Computed values

With r²SCAN+rVV10, we obtain for BaSnS2 in Pnma a me* along b of 0.30 m₀, an effective electron mass in the c direction of 1.3 m₀ and an electron effective mass along a of 2.5 m₀. With r2SCAN, we obtain for La4NiGe in C2/c a Ge 4s orbital occupancy per atom of 1.4, an occupied Ge 4s band center relative to the Fermi level of -8.00 eV, a Ge 4p orbital occupancy per atom of 2.9 and an occupied Ge 4p band center relative to the Fermi level of -1.85 eV. Calculations on Al1 Cu1 Ir2 Zn2 Zr3 in #38 with r2SCAN yield a volume of 16.8 Å³/atom. With r²SCAN+rVV10, we obtain for Ag2 Cl6 Hg1 K2 in #12 an effective mass of electrons at an angle of 6° to the crystallographic a axis of 0.62 m₀, an electron effective mass me* at 6° from the (001) normal of 0.65 m₀ and a me* along b of 0.72 m₀. Calculations on K4CaBr6 in R-3c with r²SCAN+rVV10 yield an absolute value of eQV_zz/h at the bromine nucleus of 24.9 MHz and a highest nuclear quadrupole resonance frequency of bromine of 13.5 MHz. Calculations on Ag1 As1 O1 Se1 in #4 with HSE06 yield a theoretical Eg (direct) of 2.11 eV and a theoretical Eg^SOC of 2.09 eV. Calculations on In4 Mg1 Pd2 Y1 in #38 with r2SCAN yield an unscreened Drude plasma frequency ħω_p of 4.46 eV, a lowest bare plasma energy over all polarisations of 3.83 eV, a ħω of the lowest plasmon of 12.17 eV, a localised surface plasmon Q factor (−ε1/ε2) for 633 nm light of 0.20, a solar absorptance of an opaque sample of 37 % and a luminous transmittance T_lum for a 10 nm thin film of 23 %. Calculations on Ni2 Sb1 Zr1 in #194 with r2SCAN yield an average atomic basin volume of nickel from Bader analysis of 14.1 Å³, an average atomic basin volume of zirconium from Bader analysis of 13.8 Å³ and an average atomic basin volume of antimony from Bader analysis of 21.3 Å³. Calculations on Co2 Ga1 La5 in #140 with r2SCAN yield a shear modulus of 10.7 GPa, a Young's modulus E of 29.7 GPa, a transverse contraction ratio of 0.38, a density of 6.84 g/cm³, a modulus of hydrostatic compression of 41.6 GPa and a Ranganathan–Ostoja-Starzewski anisotropy index of 0.19. With r2SCAN, we obtain for O1 S3 Sc8 Se4 in #166 a colour parameter L* of 74, a CIELAB a* of -1, a b* value of 28 and a C* of 28. With r2SCAN, we obtain for Ga3 Mg2 Sc1 in #123 an optical reflectivity R at 450 nm of 64 %, an optical reflectivity R at 550 nm of 66 %, an optical reflectivity R at 633 nm of 67 % and an optical reflectivity R at 650 nm of 68 %. Calculations on Sb-121 Mossbauer data on Ba4 Bi1 O1 Sb1 in #63 with r²SCAN+rVV10 yield a Sb isomer shift δ (vs. InSb) of 1.28 mm/s, a nuclear quadrupole coupling constant of antimony of 2.07 mm/s, an EFG tensor eigenvalue Vzz for Sb of -4.73 ×10²¹ V/m² and a quadrupole asymmetry parameter for antimony of 0.76. With r2SCAN, we obtain for Ca3 Cu2 Sn3 in #12 an interband ε2 at 3 eV of 9.3 and an interband ε2 at 5 eV of 5.6. Calculations on Ag2 Sb1 Y5 in #140 with r2SCAN yield a ρλ product along the least favorable axis of 32.2 ×10⁻¹⁶ Ω m². With r²SCAN with spin–orbit coupling, we obtain for I3 Lu1 O9 in #14 a valence-band spin-splitting energy of 0.00 meV, a valence-band spin-splitting constant of 0.00 eV Å, a spin-orbit-induced spin splitting in the conduction band of 0.00 meV and a spin-splitting strength α in the conduction band of 0.00 eV Å. Calculations on Ca2Ag3Au2 in C2/m with r2SCAN yield a theoretical band-gap energy of 0.00 eV.